DFT results

NbPb₂ in P6₂22 by r2SCAN meta-GGA => average DOS within approximately ±0.2 eV of the Fermi level 0.564 states/eV per atom, Voigt–Reuss–Hill shear modulus 49.99 GPa, aggregate Young's modulus Y (VRH) 127.4 GPa, elastic stiffness constant C11 148.9 GPa, elastic stiffness constant C12 52.64 GPa, elastic stiffness constant C13 58.47 GPa
CdTiO₂S in P4/mmm by DFT-LDA => average DOS within approximately ±0.2 eV of the Fermi level 0.136 states/eV per atom
Ag₅CuSn₂ in Pm by PBE+D3(BJ) (remark: doubtful: the k-mesh, or the interpolation on it, may be too coarse) => average DOS within approximately ±0.2 eV of the Fermi level 0.256 states/eV per atom
C15 ZrW₂, -1.2% biaxial strain in the (001) plane by DFT-LDA => average DOS within approximately ±0.2 eV of the Fermi level 0.481 states/eV per atom
MnP-type NiSi in Pnma, -1% uniaxial strain along [010] by LDA (VWN) => average DOS within approximately ±0.2 eV of the Fermi level 0.260 states/eV per atom
HgBiO₂ in P4mm by r2SCAN meta-GGA => average DOS within approximately ±0.2 eV of the Fermi level 1.018 states/eV per atom, average band velocity magnitude at EF 1.435 10⁵ m/s
Sc₂PCl in Fmmm, at 6 GPa by rSCAN => average DOS within approximately ±0.2 eV of the Fermi level 0.597 states/eV per atom
CaCdPb in P-62m by revPBE => average DOS within approximately ±0.2 eV of the Fermi level 0.177 states/eV per atom
Sn₃Al in P4/mmm by DFT (PBEsol) (remark: doubtful: the cell's symmetry or starting geometry may have kept it from a lower structure) => average DOS within approximately ±0.2 eV of the Fermi level 0.531 states/eV per atom, average band velocity magnitude at EF 10.54 10⁵ m/s
SiSn in Cm by DFT-LDA => average DOS within approximately ±0.2 eV of the Fermi level 0.042 states/eV per atom
Hf₅C₂N₃ in C2/m, -4.5% biaxial strain in the (001) plane, other dimensions held by DFT (PBE) => average DOS within approximately ±0.2 eV of the Fermi level 0.215 states/eV per atom, average in-plane normal stress (+ tensile, − compressive) -37.12 GPa
AlBNSb in P3m1 by DFT-LDA => average DOS within approximately ±0.2 eV of the Fermi level 0.259 states/eV per atom
Ta₃W₂Ru₅ in P2/m, +2% biaxial strain in the (001) plane, other dimensions held by DFT (PBEsol) => average DOS within approximately ±0.2 eV of the Fermi level 0.627 states/eV per atom
CsCl-type AuLi in Pm3̄m by MS2 => average DOS within approximately ±0.2 eV of the Fermi level 0.248 states/eV per atom, average band velocity magnitude at EF 11.25 10⁵ m/s
hcp Cu in P63/mmc, +2% biaxial strain in the (0001) plane, other dimensions held by DFT-LDA => average DOS within approximately ±0.2 eV of the Fermi level 0.318 states/eV per atom, average band velocity magnitude at EF 10.08 10⁵ m/s, average in-plane normal stress (+ tensile, − compressive) 7.722 GPa
RuCoSi₄ in R3̄m, at 10 GPa by WC => average DOS within approximately ±0.2 eV of the Fermi level 0.287 states/eV per atom